DFT results

We ran ωB97M-V/SMD//B3LYP-D4 on the aqueous cleavage of the Si-N bond of Si(OH)3-NHSi(NH2)3 (a cluster model of silicon nitride) by water (helped by H3PO4) (3 further explicit waters, etchant at 1 mol/L, associative path) (remark: this method missed its lab check) and found that its ΔEel(separated reactants → reactant complex) is -99.3 kJ/mol, its electronic energy of TS1 (Si–O bond formation) relative to the isolated reactants is -48.6 kJ/mol, its electronic energy change from the separated reactants to the first intermediate (adduct) is -54.7 kJ/mol, its electronic energy of the second transition state (hydrogen transfer) with respect to the isolated reactants is -30.7 kJ/mol, its electronic energy of the adduct intermediate IM2 with respect to the separated reactants is -30.4 kJ/mol and its electronic energy of TS3 (H transfer) relative to the separated reactants is -26.6 kJ/mol.